{"formula": "Si(111) with an on-top H monolayer (one per top Si) in which Br replaces H at an areal density of 2.6 nm⁻²", "case": "recoil ejection of SiBr from the surface, one run with SiBr recoiling as a unit at an initial 18.73 eV along the outward normal, bound to the surface by 3 Si–Si bonds, its Si starting 2.25 Å below the uppermost atom, 1.15 nm² supercell at 0 K", "xc": "r²SCAN molecular dynamics", "kinetic energy of the SiBr along the normal (at 9.1 fs) [eV]": 17.82, "kinetic energy of the SiBr along the normal (at 18.58 fs) [eV]": 15.61, "kinetic energy of the SiBr along the normal (at 28.37 fs) [eV]": 13.32, "kinetic energy of the SiBr along the normal (at 38.53 fs) [eV]": 11.91, "kinetic energy of the SiBr along the normal (at 50.91 fs) [eV]": 10.77, "kinetic energy of the SiBr along the normal (at 62.08 fs) [eV]": 9.82}